Simulation summary

At the CCSD(T)//ωB97X-D3(BJ) level, gas-phase dissociative attachment (e + RuO$_2$(OH)$_2$ → OH⁻ + RuO$_2$(OH)) (remark: not checked against measurements; some of this molecule's thresholds have a large triples correction) shows a thermodynamic threshold energy at 0 K of 1.06 eV.
At the r2SCAN-D4//ωB97X-D3(BJ) level, the electron-induced heterolytic dissociation RhCl(CO)$_3$ → RhCl(CO)$_2$⁻ + CO⁺ in the gas phase (remark: not checked against measurements) shows a thermodynamic threshold energy at 0 K of 12.89 eV.
At the PBE0-D3(BJ)//ωB97X-D3(BJ) level, dissociative electron ionisation of an isolated SiH$_3$(OH) molecule giving neutral SiH$_2$(OH), H⁺ and 2 outgoing electrons (remark: not checked against measurements) shows a thermodynamic threshold energy at 0 K of 17.36 eV.
At the CCSD(T)//ωB97X-D3(BJ) level, dissociative electron attachment to gas-phase ReOBr yielding Br⁻ and ReO (remark: not checked against measurements; some of this molecule's thresholds have a large triples correction; a ground state's spin is unsure; lacks the spin-orbit correction) shows a thermodynamic threshold energy at 0 K of 0.59 eV.
According to B2GP-PLYP-D3(BJ)//ωB97X-D3(BJ), the gas-phase dissociative electron attachment e⁻ + OsI3 → OsI2⁻ + I (remark: not checked against measurements) has a thermodynamic threshold energy at 0 K of -0.53 eV.
At the ωB97M-V//ωB97X-D3(BJ) level, the gas-phase dissociative ionization e⁻ + GeHMeCl → GeHMe⁺ + Cl + 2 e⁻ (remark: not checked against measurements) shows a thermodynamic threshold energy at 0 K of 11.41 eV.
According to ωB97M-V//ωB97X-D3(BJ), the gas-phase dissociative electron attachment e⁻ + B(OMe) → B⁻ + OCH3 (remark: not checked against measurements) has a thermodynamic threshold energy at 0 K of 5.99 eV.
At the r2SCAN-D4//ωB97X-D3(BJ) level, the CH$_3$⁺ + CH$_2$Br + 2e⁻ fragmentation channel of gas-phase C$_2$H$_5$Br under electron impact (parent molecule: bromoethane) shows a thermodynamic threshold energy at 0 K of 13.61 eV.
According to PBE0-D3(BJ)//ωB97X-D3(BJ), dissociative electron ionisation of an isolated PbOF molecule giving neutral PbF, O⁺ and 2 outgoing electrons (remark: not checked against measurements) has a thermodynamic threshold energy at 0 K of 16.53 eV.
According to CCSD(T)//ωB97X-D3(BJ), gas-phase dissociative attachment (e + CF$_3$SH → SH⁻ + CF$_3$) (parent molecule: trifluoromethanethiol) (remark: not checked against measurements) has a thermodynamic threshold energy at 0 K of 1.03 eV.
At the B2GP-PLYP-D3(BJ)//ωB97X-D3(BJ) level, the Ga(OH$_2$)⁺ + Cl + 2e⁻ channel in electron ionization of gaseous GaCl(OH$_2$) (remark: not checked against measurements) shows a thermodynamic threshold energy at 0 K of 9.92 eV.
According to B2GP-PLYP-D3(BJ)//ωB97X-D3(BJ), the reaction IrFCl2(g) + e⁻ → IrCl2⁺(g) + F⁻(g) + e⁻ (remark: not checked against measurements) has a thermodynamic threshold energy at 0 K of 9.71 eV.
According to ωB97M-V//ωB97X-D3(BJ), the gas-phase dissociative electron attachment e⁻ + Hacnac → CH3NHC(CH2)CHC(O)CH3⁻ + H (parent molecule: 4-methylamino-3-penten-2-one) (remark: not checked against measurements) has a thermodynamic threshold energy at 0 K of 2.05 eV.
At the ωB97M-V//ωB97X-D3(BJ) level, the gas-phase ion-pair formation e⁻ + Ti(NHMe)(OMe)3 → Ti(NHMe)(OMe)2⁺ + OCH3⁻ + e⁻ (remark: not checked against measurements) shows a thermodynamic threshold energy at 0 K of 8.87 eV.
According to r2SCAN-D4//ωB97X-D3(BJ), the OH⁺ + Bi(OH) + 2e⁻ fragmentation channel of gas-phase Bi(OH)$_2$ under electron impact (remark: not checked against measurements) has a thermodynamic threshold energy at 0 K of 15.68 eV.
According to ωB97M-V//ωB97X-D3(BJ), dissociative electron ionisation of an isolated MoF$_3$Cl molecule giving neutral MoF$_2$Cl, F⁺ and 2 outgoing electrons (remark: not checked against measurements) has a thermodynamic threshold energy at 0 K of 21.97 eV.